Calculated properties

a-InGaZnO4 obtained at a quenching rate of 3 K ps⁻¹, In atom (bonded to 5 O at 2.05 to 2.22 Å), pristine structure from quench run 7; DFT-r2SCAN (remark: such values missed their lab check, which had only other elements; a learned potential made the glass); quadrupole coupling C_Q of ¹¹⁵In 105 MHz; field-gradient asymmetry η 0.49
HfBr4 on the 0.25 ML hcp-O (2×2) precovered Ru(0001) surface, 0.99 intact molecules per nm²; r2SCAN+rVV10 (remark: partly dissociated, with a bond stretched by over 18%; a bond of the surface opens); shortest bond from adsorbate Hf to surface Ru 3.08 Å; shortest bond from adsorbate Br to surface Ru 2.60 Å; shortest bond from adsorbate Hf to surface O 1.92 Å; largest change in Br-Hf bond length on adsorption 0.487 Å
In-Ga-O in the amorphous phase (In:Ga at. ratio 3:1), O atom (neighbours In at 2.06 Å (which has 4 O), In at 2.09 Å (6 O), Ga at 2.18 Å (5 O), In at 2.22 Å (5 O)), non-defective cell, melt-quench realization 2, spectrum broadened by 1 eV, photon energies calibrated using the experimental ZnO peak; LAK with a full core hole on r2SCAN geometries (remark: not checked against measurements; a learned potential made the glass); peak cross-section of the O K-edge absorption (1st of 3 peaks) 0.95 Mb; peak cross-section of the O K-edge absorption (2nd of 3 peaks) 0.74 Mb; peak cross-section of the O K-edge absorption (3rd of 3 peaks) 0.61 Mb
Ag in place of one Ir atom 4.4 Å below the Ir(111) surface; rev-vdW-DF2; height of Ag above the clean surface's top atoms -4.39 Å; displacement of Ag from the lattice site 0.01 Å; distance from Ag to the nearest Ir 2.77 Å; Bader charge of Ag 0.13 e; largest displacement of a host atom 0.06 Å
amorphous HfO2 with 6.7×10¹⁴ OH/cm², (cyclopentadienyl)tris(dimethylamido)hafnium adsorbed on a full inhibitor layer of bis(dimethylamino)dimethylsilane (bound by SiMe2(NMe2)2 + H* → SiC4H12N* + C2H7N; 1.7 per nm²), less one molecule per cell,, surface cell area 1.19 nm²; ωB97M-V//r2SCAN+rVV10 (remark: not checked against measurements; one patch of a glass that a learned potential made); molecular adsorption energy (negative if bound) -1.58 eV
180° domain boundary on (11-20) in wurtzite AlN, armchair IDB, ε11 = ε22 = -2% (3 = polar axis); r2SCAN+rVV10 (remark: not checked against measurements; small changes of the gap are unreliable); computed band gap (of a single domain, on the supercell's k-mesh) 5.26 eV; computed band gap (with the walls, on the supercell's k-mesh) 5.17 eV; valence band edge relative to a single domain's 0.08 eV; conduction band edge relative to a single domain's -0.01 eV
the gas-phase reaction Ti(NMe2)4(NH2Me) → Ti(NMe2)4 + MeNH2; PBE0-D3(BJ); Ti-N distance to the leaving ligand in the reactant 2.420 Å; total Wiberg-Mayer bond order to the leaving ligand 0.21; relaxed force constant of the bond that breaks 39 N/m; Bader charge on the leaving ligand in the reactant 0.04 e; electronic dissociation energy to unrelaxed fragments 72 kJ/mol
macedonite (lead titanium oxide), Ru substitutional on Ti; DD-RSH-CAM (remark: less sure for a partly filled d or f shell); transition level above valence band (+1/0) 1.24 eV; transition level below conduction band (+1/0) 2.64 eV; transition level above valence band (0/-1) 2.20 eV; transition level below conduction band (0/-1) 1.68 eV; transition level above valence band (-1/-2) 2.52 eV; transition level below conduction band (-1/-2) 1.36 eV
hexagonal Ti2AlN (P63/mmc), vacancy-assisted Si migration, replacing aluminum, with an aluminum-site vacancy as its partner; optB86b-vdW on r2SCAN geometries (remark: the same calculation in r2SCAN missed its lab check); activation energy of diffusion at a fixed vacancy concentration 0.61 eV
amorphous SiO2 with 4.1 OH per nm², bis(acetylacetonato)dicarbonylruthenium adsorbed on a full inhibitor layer of bis(dimethylamino)dimethylsilane (bound by SiMe2(NMe2)2 + H* → SiC4H12N* + C2H7N; 2.1 per nm²), 1.45 nm² cell; r2SCAN+rVV10 (remark: not checked against measurements; one patch of a glass that a learned potential made; the slab has a lower form); molecular adsorption energy (negative if bound) -0.80 eV
Cu (Fm-3m), under a constant hydrostatic pressure of 8 GPa, in tension along [100], other stresses relaxed, stress and strain counted from the hydrostatic state; DFT-r2SCAN (remark: past the first instability in r2SCAN); true tensile stress (at 40% tensile strain) 35.9 GPa; true tensile stress (at 42.5% tensile strain) 35.8 GPa; true tensile stress (at 45% tensile strain) 35.4 GPa; true tensile stress (at 47.5% tensile strain) 34.9 GPa
adsorbate-free Mo(110) surface, ordered monolayer of the carboxylic acid C7H6O2 (R-COOH → RCOO* + ½ H2, R = phenyl), grafting density 4.77 molecules/nm², 2 per simulation cell; BEEF-vdW on rev-vdW-DF2 geometries (remark: this kind of calculation missed its lab check; such changes were mostly too negative; a carboxylate has bent over, and binds through its carbon too); change in work function on coating -1.24 eV
beta-Ga2O3 (C2/m), interstitial N, charge 0, spin 1/2, about C1 symmetry, nucleus: O with 3 Ga at 1.83 to 1.95 Å, 2.74 Å from the atom with the most spin; r2SCAN on HSE06 geometries; quadrupole coupling eQVzz/h of ¹⁷O 6.49 MHz; net spin on the atom (in its Voronoi cell) 0.014 electrons
C–Tc pair (neutral atoms, isolated), lowest-energy state found, with respect to the isolated atoms; scalar-relativistic r2SCAN (remark: not checked against measurements); interaction energy (0.45 Å apart) 729.0 eV; interaction energy (0.5 Å apart) 539.8 eV; interaction energy (0.6 Å apart) 308.3 eV
the reaction Ti(CH3)Cp2* → Ti(CH3)(Cp)* + (Cp)* on Si-terminated C54-TiSi2(111); harmonic transition-state theory on rev-vdW-DF2 (remark: this method missed its lab check on barriers; a much lower path may exist; DFT didn't follow the whole path); log10 of the forward rate constant in s⁻¹ (200 °C) -1.4; log10 of the forward rate constant in s⁻¹ (300 °C) 1.1; log10 of the forward rate constant in s⁻¹ (400 °C) 2.9
alpha-aluminium oxide (R-3c), W in an interstitial position, charge +1, spin 1/2, about Ci symmetry, nucleus: O with 4 Al at 1.86 to 2.22 Å and 1 W at 2.13 Å, 2.13 Å from the atom with the most spin, mean of 2 alike; DFT-HSE06; isotropic ¹⁷O hyperfine coupling a -1.71 MHz; axial ¹⁷O hyperfine coupling b (A∥ = a + 2b) -5.97 MHz; quadrupole coupling eQVzz/h of ¹⁷O -1.45 MHz; field-gradient asymmetry η 0.49; net spin on the atom (in its Voronoi cell) 0.049 electrons; net p spin on the atom (in its PAW sphere) 0.017 electrons